Simulation summary

At the r²SCAN level, Hf3 Ni1 Si3 (space group #12) shows an interband ε2 (0.5 eV) of 69, an interband ε2 (0.75 eV) of 41, an interband ε2 (1 eV) of 29, an interband ε2 (1.25 eV) of 25, an interband ε2 (1.5 eV) of 25 and an interband ε2 (2 eV) of 19.
According to r2SCAN+rVV10, As3 Au3 La2 (space group #193) has an interband ε2 (3 eV) of 11 and an interband ε2 (5 eV) of 7.1.
At the r²SCAN level, Ga4 Sc3 Zn2 (space group #12) shows an interband ε2 (3 eV) of 16 and an interband ε2 (5 eV) of 12.
According to r²SCAN, In12Sn3Sb (space group P4/mmm) has an interband ε2 (3 eV) of 6.9 and an interband ε2 (5 eV) of 1.5.